Calculated properties

- Cu (copper) (Fm-3m), free-standing [100] nanowire (d = 0.61 nm), 9 atoms/cell: PBEsol on rescaled r²SCAN geometries electronic density of states at the Fermi energy, N(E_F) 0.631 states/(eV atom)
- AlSb (F-43m), interstitial Ti: DD-RSH-CAM (remark: a lower state may be missing; this method missed its lab check) max. stable charge state q 2 e, lowest stable defect charge state 0.00 e
- m-hafnium(IV) oxide, Hᵢ-N_O pair, 3-fold Hf-coordinated O site, mean distance 2.08 Å, total magnetic moment 1 μB for q = +3 and 0 μB for q = +2, metastable configuration for q = +2: DD-r²SCAN (remark: one charge is never the lowest (negative U); it has rearranged away from the named sites; the pair isn't bound at some charges; the host also self-traps holes; such barriers missed their lab check, and real ones can be far lower) Marcus-theory energy barrier to hole capture, initial charge +2 0.13 eV
- gas-phase dissociative electron attachment e⁻ + NHEt → C2H5 + NH⁻, parent molecule: ethylaminyl radical: r²SCAN-D4//ωB97X-D3(BJ) (remark: not checked against measurements) 0 K thermochemical limit for the reaction 2.92 eV
- Lu₂MgGe₂ (P4/mbm), r2SCAN lattice parameters and atomic positions: LAK + Boltzmann transport with a constant mean free path (remark: the same calculation in r2SCAN missed its lab check) apparent Hall density at T = 295 K based on the magnitude of the average R_H 1.76 ×10²² cm⁻³, μ_Hall/ℓ (T = 295 K, MFP ℓ in nm) 1.11 cm² V⁻¹ s⁻¹
- gas-phase formation of SiH₂ClNHC(CH₃)₃ and HCl from SiH₂Cl₂ and (CH₃)₃CNH₂ by protonolysis: ωB97M-V//ωB97X-D3(BJ) (remark: this method missed its lab check on activation energies; the saddle lies below the separated products) H(TS) − H(separated reactants) at 298 K on the singlet (S = 0) surface 13.8 kJ mol⁻¹
- baddeleyite (zirconium(IV) oxide), Al_Zr defect, charge +1, spin 1, about C1 symmetry, nucleus: O with 1 Al at 1.98 Å and 3 Zr at 2.20 to 2.64 Å, 3.05 Å from the atom with the most spin: HSE06 (remark: a lower, rearranged state exists) ¹⁷O principal hyperfine coupling constant (smallest in magnitude) -0.22 MHz, ¹⁷O HFC principal value A_ii (second largest in magnitude) -0.89 MHz, largest-magnitude principal value of the ¹⁷O hyperfine tensor -21.6 MHz, core correction A_1c to the ¹⁷O Fermi-contact hyperfine coupling 6.04 MHz
- aqueous cleavage of the Si-O bond of Si(OSi(OH)3)2F-OSi(OH)3 (a cluster model of SiO2) by F⁻, extra explicit waters: 3, etchant: 1 M, mechanism: associative: PBE0-D3(BJ)/SMD//B3LYP-D4 (remark: this method missed its lab check; the change with temperature is unreliable) per-bond log10 TST rate (rate in s⁻¹) for 1 M etchant at T = 80 °C 0.8
- O vacancy near the amorphous HfO₂/amorphous In₂O₃ interface, 1.7 Å from interface 2 in a-HfO₂, coordinated by 3 Hf and 1 In: r²SCAN (remark: one site in one model; shallow levels aren't counted; a nearby site is lower; a lower state of another sort isn't counted; a lower structure may be missing) only stable charge state within the gap of amorphous In₂O₃ 2 e
- wurtzite-type AlN with beryllium substituted on 4.17% and zirconium on 4.17% of the cation sites, 0 GPa, Al₄₄Be₂Zr₂N₄₈ quasirandom supercell, single configuration, one polar domain: r²SCAN+rVV10 clamped-ion e33 -0.48 C m⁻², piezoelectric tensor component e33, internal-displacement contribution 2.14 C m⁻², clamped-ion elastic constant C33 459 GPa
- Si (elemental silicon), Pt_Si-B_Si pair, charge 0, Cs but nearly C3v symmetry, local vibrational mode: the 2nd highest of 2: r²SCAN fraction of the mode's kinetic energy localized on the defect's B atom 0.72, fraction of the mode's kinetic energy on a Si atom 2.09 Å from the defect's B atom 0.11, fraction of the mode's kinetic energy on a Si atom 2.08 Å from the defect's B atom 0.11, tilt of the defect B atom's oscillation direction away from ⟨110⟩ 0 degrees
- gas-phase oxidative addition of HCl to Ru(dmbd)(CO)₂ to give RuH(dmbd)Cl(CO)₂, dmbd: 2,3-dimethylbutadiene: transition-state theory with Eckart tunneling on ωB97M-V//ωB97X-D3(BJ) (remark: this method missed its lab check on rates; part of the path wasn't followed, so the barrier may be higher; one step's saddle wasn't found in DFT; overstated, as the saddle lies below the reactants; may be far slower at low pressure) high-pressure-limit log₁₀(reaction efficiency per collision) at 100 °C -0.7, high-pressure-limit log₁₀(reaction efficiency per collision) at 200 °C -1.4, high-pressure-limit log₁₀(reaction efficiency per collision) at 300 °C -1.9, high-pressure-limit log₁₀(reaction efficiency per collision) at 400 °C -2.2
- hcp elemental magnesium (P6₃/mmc), r2SCAN lattice parameters and atomic positions: LAK resistivity–mean free path product for transport along a, constant-λ approximation 11.7 ×10⁻¹⁶ Ω m², (ρ₀λ)_c, constant mean free path 9.98 ×10⁻¹⁶ Ω m², ρ·λ (constant-MFP model, with ρ taken as 3/Tr σ) 11.1 ×10⁻¹⁶ Ω m²
- decomposition of CH₃NCH₂* into CH₂NCH₂* and H* over the Mo/Si-terminated (110) facet of MoSi₂ in its tetragonal phase: harmonic transition-state theory on RPBE//rev-vdW-DF2 log10 k_fwd (s⁻¹) at 200 °C 3.2, log10 k_fwd (s⁻¹) at 300 °C 4.9, log10 k_fwd (s⁻¹) at 400 °C 6.1, log10 k_b (s⁻¹ per site, unit coverages) at 300 °C 8.8, common logarithm of the reaction probability per molecule striking the surface from the gas at 300 °C -4.9
- gaseous AgCl, name: silver monochloride: CCSD(T)//ωB97X-D3(BJ) IP_vert 10.00 eV
- bixbyite diindium trioxide (Ia-3), B_In defect, at the 24d position, 6 × O at ⟨d⟩ = 2.19 Å: r²SCAN with HSE06 band edges (remark: a charge may not be stable; the carriers may be the host's own) max. stable charge state q 4 e